Q: What does r2SCAN give for a Ga atom (bonded to 4 O at 1.83 to 1.85 Å) in amorphous InGaZnO4 (defect-free, quenched sample 2) (remark: such values missed their lab check; a learned potential made the glass)?
A: The quadrupole interaction constant C_Q of the ⁷¹Ga nucleus is -11.5 MHz and the quadrupole asymmetry parameter η is 0.28.